Task: estimate the HSE06 result for Ga1 K1 Se2(001) surface in C2/c (16.1 Å film).
Answer: ionization potential 5.9 eV